crystal  symmetry  system  method  result  experimental value
BaCaTi2O6  Amm2  -  PW91  theoretical direct band gap 2.779 eV  -
ilmenite-type SnMgO3  -  -  PBE0  theoretical band-gap energy 4.93 eV  SnMgO3 (phase not stated): optical gap = 3.38 eV (film, direct allowed, spray-deposited from 1:1 Mg:Sn solution, annealed at 500 C, Tauc plot)
LaOBiS2  -  nanosheet  HSE06@PBE  valence band maximum below the vacuum level 5.53 eV  -
HfZr2TiO8  I-42m  -  GGA-PBE  formation enthalpy -3.35 eV per atom  -